Calculated properties

r2SCAN+rVV10 predicts that Si/Mo(110) (single adatom) (remark: this method missed its lab check on barriers) has a lowest-barrier direction's hop activation energy of 0.776 eV.
PBEsol gives a single Ru adatom on Cu(111) with Ir in a quarter of its top layer (remark: not checked against measurements; the added element's arrangement is assumed) a lowest-barrier direction's hop activation energy of 0.390 eV and a barrier for replacement of a surface-layer atom by the adatom (exchange process) of 0.970 eV.
PBEsol predicts that a single Cu adatom on 1.5% biaxially tensile-strained Ti(0001) (remark: not checked against measurements) has a lowest-barrier direction's hop activation energy of 0.029 eV.
PBEsol predicts that a single Cu adatom on Ta(110) with Au in a quarter of its top layer (remark: not checked against measurements; the added element's arrangement is assumed) has a lowest-barrier direction's hop activation energy of 0.511 eV and a barrier for replacement of a surface-layer atom by the adatom (exchange process) of 1.015 eV.
PBEsol predicts that a single adatom of Cu on the W(110) substrate capped with one pseudomorphic Ta layer (remark: not checked against measurements; the added element's arrangement is assumed) has a lowest-barrier direction's hop activation energy of 0.301 eV.
r2SCAN+rVV10 predicts that a single V adatom on Co(0001) (remark: this method missed its lab check on barriers; functionals disagree on its spin) has a lowest-barrier direction's hop activation energy of 0.114 eV.
RPBE gives a single Mo adatom on unpassivated Ti-terminated TiN(111) (remark: the same calculation in r2SCAN+rVV10 missed its lab check on barriers; the search for paths was incomplete; a saddle lies slightly off the traced path; the program warned about an electronic state; the slab's magnetism may be an artefact) a lowest-barrier direction's hop activation energy of 0.202 eV.
PBEsol gives Bi/Ag(111) (single adatom) (remark: the same calculation in r2SCAN+rVV10 missed its lab check on barriers) a lowest-barrier direction's hop activation energy of 0.062 eV.
PBEsol gives one W atom adsorbed on Si(111) with each topmost Si atom capped by a single Cl (remark: the same calculation in r2SCAN+rVV10 missed its lab check on barriers; a lower route may have been missed) a lowest-barrier direction's hop activation energy of 1.963 eV.
PBEsol predicts that F/Ru(0001) (single adatom) (remark: the same calculation in r2SCAN+rVV10 missed its lab check on barriers) has a lowest-barrier direction's hop activation energy of 0.097 eV.
RPBE predicts that a single adatom of Cu on the Ir(111) substrate capped with one pseudomorphic Ru layer (remark: not checked against measurements; the added element's arrangement is assumed) has a lowest-barrier direction's hop activation energy of 0.110 eV.
RPBE gives a single Cu adatom on clean TaC(100) (remark: the same calculation in r2SCAN+rVV10 missed its lab check on barriers) a lowest-barrier direction's hop activation energy of 0.111 eV.
rev-vdW-DF2 gives a single F atom adsorbed on the distorted bare (100) surface of cubic TaN (remark: the same calculation in r2SCAN+rVV10 missed its lab check on barriers; a soft, vacancy-free slab, unlike the real crystal) a lowest-barrier direction's hop activation energy of 0.891 eV and a hopping diffusion barrier E_hop along the next-easiest direction after the easiest of 1.076 eV.
PBEsol gives a single Cu adatom on a monolayer of Cu adopting the in-plane lattice of Rh(111) (remark: not checked against measurements; the added element's arrangement is assumed) a lowest-barrier direction's hop activation energy of 0.086 eV.
rev-vdW-DF2 gives a single Co adatom on bare CoSi2(111), ending in a Si-Co-Si trilayer (remark: the same calculation in r2SCAN+rVV10 missed its lab check on barriers) a lowest-barrier direction's hop activation energy of 1.847 eV.
PBEsol predicts that Mo_1 on monolayer MoS2 (remark: the same calculation in r2SCAN+rVV10 missed its lab check on barriers; assumes that the spin changes freely along the path; functionals disagree on its spin) has a lowest-barrier direction's hop activation energy of 0.826 eV.